DFT results

According to r2SCAN, an O atom (bonded to 3 In and 1 Zn; 2.77 Å from the defect) at interstitial H (charge -1; as H on metal; nearest metals In at 1.9 Å, In at 1.9 Å, Zn at 3.5 Å, Zn at 3.5 Å and In at 3.6 Å) in amorphous 4:2:3 indium-gallium-zinc oxide (remark: such values missed their lab check; a learned potential made the glass; usually not the lowest form at this charge; includes a lasting rearrangement of the glass) has a ¹⁷O C_Q of 4.16 MHz and a quadrupole asymmetry parameter η of 0.18.
At the r2SCAN level, a substitutional Ag atom in diamond cubic Si (charge-state-specific ground-state geometry) (remark: the spin is unsure) shows a one third of the trace of the isotropic elastic dipole tensor, Tr(P)/3, in the 0 charge state (positive if the defect expands the lattice) of 3.0 eV.
According to r2SCAN, an In atom (neighbours O at 2.10, 2.12, 2.15, 2.16, 2.23 and 2.56 Å; nearest metal Ga at 3.09 Å; 2.56 Å from the defect) at interstitial H (charge +1; as a hydroxyl; nearest metals Zn at 2.5 Å, In at 2.6 Å, Zn at 2.6 Å, In at 2.8 Å and In at 3.0 Å) in amorphous InGaZnO4 of low density (4.75 g/cm³) (remark: such values missed their lab check, which had only other elements; a learned potential made the glass) has a C_Q (e²qQ/h) of ¹¹⁵In of -188 MHz and a quadrupole asymmetry parameter η of 0.37.
At the harmonic transition-state theory on rev-vdW-DF2 level, the SiBr₃I(a) → SiBr₃(a) + I(a) step on the C49-TiSi₂(021) slab terminated by Si (bulk cell with a < c < b) (remark: this method missed its lab check on barriers) shows a log10 of the forward rate constant in s⁻¹ at 200 °C of 12.3, a log10 of the forward rate constant in s⁻¹ at 300 °C of 12.3, a log10 of the forward rate constant in s⁻¹ at 400 °C of 12.4, a log10 k_b (s⁻¹ per site, unit coverages) at 300 °C of 0.4 and a log10 of the reaction probability per incident gas molecule at 300 °C of -0.1.